First-principles data

When monoclinic WTeMo₂O₁₂ [Cm, monoclinic] (-1.5% biaxial strain in the (001) plane, other dimensions held) is calculated with optB88-vdW, the energy relative to the unstrained cell is 7.758 meV/atom and the mean in-plane stress, positive in tension is -6.044 GPa.